Simulation summary

6-fold site of α-AlF₃(011̄2), reaction Al* + TMEDA(g) → Al(TMEDA)* (TMEDA = tetramethylethylenediamine) at a top Al atom (originally bonded to 6 F), 1.92 nm² slab cell by rev-vdW-DF2//r²SCAN+rVV10 (remark: not checked against measurements) => energy change on ligand uptake -2.49 eV